Simulation summary

- As–Ru pair (neutral atoms, isolated), Φ = V/VC, with VC the bare-nucleus Coulomb repulsion, lowest electronic state found: scalar-relativistic r²SCAN (remark: not checked against measurements) screening function φ(1.3 Å) 0.00236, screening function φ(1.4 Å) 0.00149, screening function φ(1.5 Å) 0.000887, screening function φ(1.6 Å) 0.000466, screening function φ(1.8 Å) -2.24e-05, screening function φ(2 Å) -0.000228
- As–Se pair (neutral atoms, isolated), Φ = V/VC, with VC the bare-nucleus Coulomb repulsion, lowest electronic state found: scalar-relativistic r²SCAN (remark: not checked against measurements) screening function φ(2 Å) -0.000403
- S–Mn pair (neutral atoms, isolated), Φ = V/VC, with VC the bare-nucleus Coulomb repulsion, lowest electronic state found: scalar-relativistic r²SCAN (remark: not checked against measurements) screening function φ(0.5 Å) 0.0706, screening function φ(0.6 Å) 0.0495, screening function φ(0.7 Å) 0.0346, screening function φ(0.8 Å) 0.0230, screening function φ(0.9 Å) 0.0153, screening function φ(1 Å) 0.0105
- an isolated pair of neutral Mn and Zn atoms, lowest electronic state found, the interaction energy over the bare nuclei's repulsion: scalar-relativistic r²SCAN (remark: not checked against measurements) screening function φ(2 Å) 0.000247, screening function φ(2.2 Å) 0.000123, screening function φ(2.4 Å) 5.61e-05, screening function φ(2.6 Å) 1.85e-06, screening function φ(2.8 Å) -2.6e-05
- Rb–Bi pair (neutral atoms, isolated), Φ = V/VC, with VC the bare-nucleus Coulomb repulsion, lowest electronic state found: scalar-relativistic r²SCAN (remark: not checked against measurements; lacks spin-orbit coupling, which matters here) screening function φ(1.1 Å) 0.00477, screening function φ(1.2 Å) 0.00354, screening function φ(1.3 Å) 0.00265, screening function φ(1.4 Å) 0.00199, screening function φ(1.5 Å) 0.00149, screening function φ(1.6 Å) 0.00112
- K–Rb pair (neutral atoms, isolated), Φ = V/VC, with VC the bare-nucleus Coulomb repulsion, lowest electronic state found: scalar-relativistic r²SCAN (remark: not checked against measurements) screening function φ(2 Å) 0.00111, screening function φ(2.2 Å) 0.000665, screening function φ(2.4 Å) 0.000405, screening function φ(2.6 Å) 0.000248, screening function φ(2.8 Å) 0.000144, screening function φ(3 Å) 6.71e-05
- an isolated pair of neutral As and In atoms, lowest electronic state found, the interaction energy over the bare nuclei's repulsion: scalar-relativistic r²SCAN (remark: not checked against measurements) screening function φ(1.3 Å) 0.00249, screening function φ(1.4 Å) 0.00172, screening function φ(1.5 Å) 0.00117, screening function φ(1.6 Å) 0.000775, screening function φ(1.8 Å) 0.000285, screening function φ(2 Å) 4.26e-05
- an isolated pair of neutral S and Ar atoms, lowest electronic state found, the interaction energy over the bare nuclei's repulsion: scalar-relativistic r²SCAN (remark: not checked against measurements) screening function φ(2.8 Å) 9.84e-05, screening function φ(3 Å) 3.83e-05, screening function φ(3.25 Å) 3.99e-06
- Ge–Os pair (neutral atoms, isolated), Φ = V/VC, with VC the bare-nucleus Coulomb repulsion, lowest electronic state found: scalar-relativistic r²SCAN (remark: not checked against measurements; lacks spin-orbit coupling, which matters here) screening function φ(1 Å) 0.00517, screening function φ(1.1 Å) 0.00355, screening function φ(1.2 Å) 0.00243, screening function φ(1.3 Å) 0.00165, screening function φ(1.4 Å) 0.00107, screening function φ(1.5 Å) 0.000648
- C–Ag pair (neutral atoms, isolated), Φ = V/VC, with VC the bare-nucleus Coulomb repulsion, lowest electronic state found: scalar-relativistic r²SCAN (remark: not checked against measurements) screening function φ(0.15 Å) 0.343, screening function φ(0.2 Å) 0.269, screening function φ(0.25 Å) 0.212, screening function φ(0.3 Å) 0.166, screening function φ(0.35 Å) 0.132, screening function φ(0.4 Å) 0.107
- isolated neutral F–F atom pair, Φ = V/VC, with VC the bare-nucleus Coulomb repulsion, lowest electronic state found: scalar-relativistic r²SCAN (remark: not checked against measurements) screening function φ(0.7 Å) 0.0339, screening function φ(0.8 Å) 0.0196, screening function φ(0.9 Å) 0.0106, screening function φ(1 Å) 0.00492, screening function φ(1.1 Å) 0.00145, screening function φ(1.2 Å) -0.000581
- Sc–Cr pair (neutral atoms, isolated), Φ = V/VC, with VC the bare-nucleus Coulomb repulsion, lowest electronic state found: scalar-relativistic r²SCAN (remark: not checked against measurements) screening function φ(0.5 Å) 0.0666, screening function φ(0.6 Å) 0.0440, screening function φ(0.7 Å) 0.0277, screening function φ(0.8 Å) 0.0181, screening function φ(0.9 Å) 0.0124, screening function φ(1 Å) 0.00836